MoSi2 (space group I4/mmm), Ge migration by the interstitial mechanism
functional: DFT (r2SCAN)
magnetic moment of Ge at the transition state: 0.0 Bohr magnetons
saddle-point relaxation volume: 23.2 Å³
minimum Ge-Si distance at the transition state: 2.25 Å
minimum Ge-Mo distance at the transition state: 2.47 Å